DFT results

Compound & Space group & Case & Method & DMFT gap in the paramagnetic phase [eV] & Largest long-time local moment (z component, paramagnetic DMFT) [μB] & Largest instantaneous local magnetic moment along one axis from DMFT [μB] \\
\hline
ScVN2 & Fd-3m & double counting: following, bands: r2scan, kelvin: 600 & r2SCAN+DMFT at 600 K, paramagnetic & 0.0 & 0.68 & 1.82 \\